Simulation summary

rev-vdW-DF2 run on adsorbed Al(N(CH3)3) fragment on the mixed Al–Ru-terminated (110) facet of RuAl finished: shortest interfacial Al–Ru bond, adsorbate Al to surface Ru = 2.38 Å, nearest-neighbor distance from adsorbate Al to surface Al = 2.76 Å, Al–N bond length in the adsorbate = 2.05 Å, longest C–N bond in the adsorbed species = 1.49 Å